DFT results

formula, space group, case, functional, remark, stretching force constant between H and Ge (the nearest Ge among the neighbors of H and of its starting site) [eV/Å²], stretching force constant between H and Ge (the 2nd to 4th nearest Ge among the neighbors of H and of its starting site) [eV/Å²], stretching force constant between H and Ge (the 5th to 7th nearest Ge among the neighbors of H and of its starting site) [eV/Å²]
diamond-cubic Ge, Fd-3m, "H on Ge's site, charge -3, H relaxed off the site, like an interstitial beside a vacancy", HSE, "rough, as its electronic state depends on the k-points; rough, as an atom is too loosely held to be harmonic", 14.4, 0.2, 0.3